Calculated properties

Ba2Au4Zn3Ga (space group P-4m2) (+4.5% biaxial strain in the (001) plane) was studied in WC, where its electronic density of states near the Fermi level (within about 0.2 eV) equals 0.383 states/eV per atom.

Within hybrid DFT (HSE06), tetragonal copper gold gallium selenide Cu2AuGaSe4 (space group I-42m) (remark: doubtful: the average over energy may be far from the value at the Fermi level itself, and can even change the other way) is found to have an electronic density of states near the Fermi level (within about 0.2 eV) of 0.508 states/eV per atom.

rhombohedral yttrium copper oxide YCuO3 (space group R-3c) (+0.8% (0001) biaxial strain) was studied in hybrid DFT (HSE06), where its electronic density of states near the Fermi level (within about 0.2 eV) equals 0.167 states/eV per atom, its strain energy equals 1.528 meV atom⁻¹ and its avg. in-plane stress (+ = tension) equals 2.812 GPa.

Within hybrid DFT (HSE06), orthorhombic BaPbNCl (space group Pmm2) (P = 4.5 GPa) is found to have an electronic density of states near the Fermi level (within about 0.2 eV) of 0.173 states/eV per atom and an average electron speed at the Fermi level of 3.860 10⁵ m/s.